DFT results

Fr3KBr2Cl2 [Cmmm, No. 65]
functional: MS0
E_form: -1.99 eV per atom